DFT results

Rb3Cr2H9 (space group R3m) | DFT-r2SCAN | largest atomic moment 2.05 μB | magnetisation 0.00 T | lead of parallel spins over the best other order -167 meV per magnetic atom
VIrPt$_2$ (space group Cmcm) | DFT-r2SCAN | shear modulus 105.2 GPa | Young's modulus 281 GPa
K$_7$Ni$_2$Cl$_4$F$_7$ (space group I4/mmm) | DFT-r2SCAN | density 2.74 g/cm³ | energy above competing phases 35 meV/atom | cohesive energy 3.81 eV/atom
SrAg$_2$Ge$_2$ (space group I4/mmm) | DFT-r2SCAN | formation energy -0.36 eV/atom
Cu$_2$MnTe$_2$ (space group C2/c) | r²SCAN+rVV10 | magnetic moment 0.00 μB/atom
V2NiC2 (space group I4/mmm) | DFT-r2SCAN | formation energy -0.44 eV/atom
Cs2KSmCl6 (space group Fm-3m) | DFT-HSE06 (remark: 4f levels left out) | calculated band gap 6.53 eV
RbNi(SeH)Se (space group P21/m) | DFT-r2SCAN | density 4.03 g/cm³ | energy above competing phases 75 meV/atom | cohesive energy 3.13 eV/atom
K$_2$CaPdF$_6$ (space group R$\bar{3}$) | DFT-r2SCAN | density 3.51 g/cm³ | energy above competing phases 45 meV/atom | cohesive energy 4.21 eV/atom
Mg$_2$MnO$_3$ (space group C2/m) | r²SCAN+U | calculated least direct gap 3.23 eV
Na$_5$Mg$_2$Mn$_5$O$_{14}$ (space group Cmcm) | r²SCAN+rVV10 | shear modulus 56 GPa | Young's modulus 142 GPa
La$_4$Ni$_3$Zn$_5$ (space group Pm) | DFT-PBE | volume 20.6 Å³/atom